Computed values

At the LDA level, BaSrHfTiO6 (space group Pmm2) (remark: doubtful: it includes the strain energy of another functional's geometry) shows an E_mix (ref. BaSrTi2O6 and BaSrHf2O6, both P4mm) of 6.865 meV per atom.